Computed values

Task: estimate the HSE06 ΔSCF on r²SCAN+rVV10 geometries result for an O atom (bonded to Mo; accepting an H bond from N; one of 2 alike) of intact adsorbed MoO2Cl2 on amino-functionalized (001) facet of monoclinic-phase HfO2, carrying 3.8 NH2 bridges and 3.8 OH bridges per nm² (surface coverage 0.95 nm⁻²) (remark: its lab check passed, but had no case like this; the surface is metastable, as it has a lower form).
Answer: O 1s core-level binding energy (CLBE, from the surface's pre-adsorption vacuum level, aligned to one measured peak) 535.35 eV and O 1s core-level shift with respect to the substrate line 0.66 eV

Q: What does HSE06 ΔSCF on r²SCAN+rVV10 geometries give for an O atom (bonded to N of the surface) of reacted O3 (split into H2NO (with NH2 from the slab, with no bond to the surface) and O2 (on Si)) on α-cristobalite SiO2(101) with 4.9 NH2 per nm² (coverage 0.61 per nm²) (remark: its lab check passed, but had no case like this; one of several forms of this termination; the surface is metastable, as it has a lower form; other products may be lower; less sure, as electrons probably drifted into a level that the hole pulls down)?
A: The O 1s core-level binding energy (CLBE, from the surface's pre-adsorption vacuum level, aligned to one measured peak) is 538.01 eV and the O 1s core-level shift with respect to the substrate line is 1.71 eV.